Computed values

When Pb-doped InGaZnO4 (R3m, 6.25% of In sites, 7.7×10²⁰ cm⁻³) (crystalline, Ga and Zn in distinct layers, ordered neutral dopants, lattice constants fixed at pristine r2SCAN values, SOC neglected) is calculated with r²SCAN (remark: not checked against measurements; its carriers are neither clearly free nor bound), the magnetic moment per dopant is 0.93 μB, the magnetic moment on Pb is 0.26 μB and the magnetic moment on Pb's neighbors is 0.54 μB.
When the band of the Si-O stretch of O bonded to Hf and Si (one mode per cell) at the reacting site after the step O-H* + Hf(NMe2)4 → O-Hf(NMe2)3* + HNMe2 on β-Si3N4(0001) surface terminated with 6.0 OH and 6.0 NH per nm² (computational cell 1.5 nm² in area) is calculated with GGA-PBEsol (remark: not checked against measurements; the product may have lower forms), the infrared intensity (per cell, field normal to the surface) is 53 km/mol.
When an O atom (bonded to 1 In, 1 Ga and 1 Zn; 3.14 Å from the defect) at interstitial H (charge -1; as a hydroxyl; nearest metals Ga at 2.4 Å, Ga at 2.5 Å, In at 3.1 Å, Ga at 3.3 Å and Ga at 3.3 Å) in amorphous In-Ga-Zn oxide (In:Ga:Zn = 1:2:1) is calculated with r²SCAN (remark: such values missed their lab check; a learned potential made the glass; metals trap two of the electrons, and in HSE06 such forms are almost never as stable as charge +1; includes a lasting rearrangement of the glass), the quadrupole coupling C_Q of ¹⁷O is 5.51 MHz and the field-gradient asymmetry η is 0.34.
We ran PBE0-D3(BJ)/SMD//B3LYP-D4 on the aqueous cleavage of the Si-Si bond of Si(OH)3-SiH2BH3⁻ (a cluster model of boron-doped silicon) by water (+3 explicit H2O, pure H2O, associative) (remark: this method missed its lab check; the change with temperature is unreliable) and found that its log10 of the Eyring rate per bond in s⁻¹ (80 °C, in pure water) is -10.9 and its log10 of the Eyring rate per bond in s⁻¹ (160 °C, in pure water) is -8.3.
When the aqueous cleavage of the Si-O bond of SiF3-OAl(OH)3⁻ (a cluster model of a silicate of Al) by HF2⁻ (3 further explicit waters, etchant at 1 mol/L, associative path) is calculated with ωB97M-V/SMD//B3LYP-D4 (remark: this method missed its lab check; continuum solvation is poor at so high a charge; another path, with a much lower barrier, may be taken instead; the metal has fewer neighbors than in many solids, so may react far more easily than its film; the metal may hold too few waters; forms with a further bridge, which can be much lower, were left out), the gas-phase electronic part of the Gibbs energy barrier at 25 °C is 152.3 kJ/mol, the continuum solvation part of the Gibbs energy barrier at 25 °C is -197.9 kJ/mol, the zero-point part of the Gibbs energy barrier at 25 °C is 17.4 kJ/mol, the thermal enthalpy part of the Gibbs energy barrier at 25 °C is -5.2 kJ/mol and the entropic (-TΔS) part of the Gibbs energy barrier at 25 °C is 68.7 kJ/mol.
We ran r2SCAN on HSE06 geometries on titanium incorporated on the hafnium sublattice next to zirconium incorporated on the hafnium sublattice in monoclinic hafnium oxide in P21/c (charge -2, spin 1, about C1 symmetry, nucleus: O with 3 Hf at 2.10 to 2.19 Å and 1 Ti at 2.25 Å, 2.25 Å from the atom with the most spin) and found that its net spin on the atom (in its Voronoi cell) is 0.039 electrons.
When substitutional F at the O site in low-density amorphous InGaZnO4 (ρ = 4.75 g/cm³) (nearest neighbors of the original O atom: Ga (1.88 Å), In (2.10 Å), In (2.22 Å), Zn (2.47 Å), E_F = E_C, vs. ½F2 and ½O2) is calculated with r²SCAN (remark: a learned potential made the glass; not checked against measurements; one site in one model; may include the glass's own relaxation; includes a lasting rearrangement of the glass), the formation energy (charge -1) is -0.19 eV.
When the reaction HfCp2NCl* + H* → HfCp2N* + HCl* on Hf/N-terminated HfN(100) is calculated with RPBE//rev-vdW-DF2 (remark: a much lower path may exist; only an estimate, as no saddle converged; a reactant or product has no intact minimum), the activation barrier from the separately adsorbed reactants is 3.58 eV.
When the Cu(hfac)(cod)* → Cu(cyclo[CCH2CH2CHCHCH2CH2CH])(hfac)* + H* step on the aluminum-terminated θ-CuAl2(001) surface precovered with 3.8 CH3 per nm² (1.83 nm² cell, cod: 1,5-cyclooctadiene, hfac: hexafluoroacetylacetonate) is calculated with RPBE//rev-vdW-DF2 (remark: the surface itself rearranges; a bond is so stretched that an adsorbate may be little more than its pieces; an adsorbed state may be short-lived; it may split as it lands; the search may have missed a lower arrangement of the layer; the barrier may be too low, as DFT didn't follow the whole path), the activation barrier from the adsorbed reactant is 1.63 eV.
We ran HSE on nitrogen incorporated on the sulfur sublattice in 2H-tungsten disulfide in P63/mmc (total magnetization (μB): 1 for q = 0, 0 for q = -1) and found that its transition level above valence band (0/-1) is 0.19 eV and its transition level below conduction band (0/-1) is 1.32 eV.
We ran HSE06 on r2SCAN geometries on an O atom (bonded to 3 Ga and 1 Zn; 3.02 Å from the defect) at interstitial H (charge -1; as a hydroxyl; nearest metals Ga at 2.4 Å, Zn at 2.5 Å, Zn at 2.5 Å, Ga at 2.6 Å and Ga at 2.7 Å) in non-crystalline Ga-Zn oxide of metal composition Ga:Zn = 5:1 (remark: such values missed their lab check; a learned potential made the glass; metals trap two of the electrons; includes a lasting rearrangement of the glass) and found that its quadrupole coupling C_Q of ¹⁷O is -3.22 MHz.
When F on Te's site in BiSbTe3 in P2/m (an ordered alloy, on the 1e site with 2 Sb + 4 Bi neighbours at a mean 3.23 Å) is calculated with HSE (remark: this method missed its lab check), the highest stable charge is 1 e and the lowest stable charge is -1 e.